Simulation summary

Q: What does DFT-PBEsol give for triclinic Ta4Hf3NbC4 (tantalum hafnium niobium carbide) in P1, #1?
A: The formation energy is -0.64 eV/atom.